Simulation summary

1. ordered AlAs<sub>0.2</sub>Sb<sub>0.8</sub> (Imm2, #44), at 2 GPa: vdW-DF2 calculated bandgap energy 0.87 eV
2. SrMg<sub>2</sub>Se<sub>3</sub> (Immm, #71): vdW-DF2 orientationally averaged effective hole mass (harmonic average) 0.382 m₀
3. IrPdCuGa (F-43m, #216), -2% biaxial strain in the (001) plane: PET-MAD-S 1.6 (machine-learned potential) volume per atom 13.3 Å3/atom
4. Sc6In3PN2 (C2/m): DFT (LDA) mean density of states in a window of roughly ±0.4 eV centred on E<sub>F</sub> 0.488 states/eV per atom
5. Cd<sub>2</sub>Zn<sub>3</sub>SSe<sub>4</sub> (R3m, #160): r2SCAN+rVV10 calculated minimum vertical band gap 1.322 eV
6. ordered CdBr<sub>2.5</sub>Cl<sub>0.5</sub> (C2, #5): GW (G₀W₀@HSE06) calculated bandgap energy 5.16 eV
7. FeRhCu<sub>4</sub> (Amm2, #38): DFT (PBEsol) mean density of states in a window of roughly ±0.2 eV centred on E<sub>F</sub> 0.641 states/eV per atom, electron spin polarization in an energy window around E<sub>F</sub> -44.33 %, G<sub>H</sub> 58.67 GPa, Young's modulus (Voigt–Reuss–Hill average) 159.2 GPa, maximum spin magnetic moment on a single atom 2.790 Bohr magnetons, Poisson's ratio (Hill) 0.356
8. ordered AuBr<sub>0.25</sub>Cl<sub>0.75</sub> (Amm2, #38): DFT (PBEsol) m<sub>e</sub>* 0.22 m₀